DFT results

When C9H18ClN (space group P21) is calculated with r2SCAN+rVV10, the elastic stiffness C11 is 26.4 GPa, the elastic stiffness C12 is 9.0 GPa, the elastic stiffness C13 is 6.2 GPa, the elastic stiffness C22 is 19.9 GPa, the elastic stiffness C23 is 10.6 GPa and the elastic stiffness C33 is 23.3 GPa.
When LaNi2RhGa4 (space group R-3m) is calculated with r2SCAN meta-GGA, the elastic stiffness C11 is 210 GPa, the elastic stiffness C12 is 83.1 GPa, the elastic stiffness C13 is 68.6 GPa, the elastic stiffness C33 is 156 GPa, the elastic stiffness C44 is 58.6 GPa and the elastic stiffness C14 is -31.9 GPa.